DFT results

## Cr1 Cu1 Hf1 S4 [Cm]
r2SCAN results
Hf rms displacement from equilibrium along a, ⟨u_a²⟩^(1/2), at 298 K: 0.102 Å
rms vibrational amplitude of Hf in the b direction at 298 K: 0.076 Å
rms displacement of Hf along c at 298 K: 0.090 Å
S rms displacement from equilibrium along a, ⟨u_a²⟩^(1/2), at 298 K: 0.086 Å
rms vibrational amplitude of S in the b direction at 298 K: 0.081 Å
rms displacement of S along c at 298 K: 0.086 Å

## MgMnAsO6 [P-31c]
r²SCAN+U results
rms displacement of Mg along c at 298 K: 0.077 Å
rms thermal displacement of Mg atoms normal to the c axis at 298 K: 0.080 Å
rms displacement of Mn along c at 298 K: 0.070 Å
rms thermal displacement of Mn atoms normal to the c axis at 298 K: 0.057 Å
rms displacement of As along c at 298 K: 0.066 Å
rms thermal displacement of As atoms normal to the c axis at 298 K: 0.064 Å

## CaPtGa2 [Cmcm]
r2SCAN results
Ga rms displacement from equilibrium along a, ⟨u_a²⟩^(1/2), at 298 K: 0.090 Å
rms vibrational amplitude of Ga in the b direction at 298 K: 0.118 Å
rms displacement of Ga along c at 298 K: 0.085 Å

## YMoN3 [P21/m]
r2SCAN results
Y rms displacement from equilibrium along a, ⟨u_a²⟩^(1/2), at 298 K: 0.071 Å
rms vibrational amplitude of Y in the b direction at 298 K: 0.065 Å
rms displacement of Y along c at 298 K: 0.072 Å
Mo rms displacement from equilibrium along a, ⟨u_a²⟩^(1/2), at 298 K: 0.061 Å
rms vibrational amplitude of Mo in the b direction at 298 K: 0.063 Å
rms displacement of Mo along c at 298 K: 0.061 Å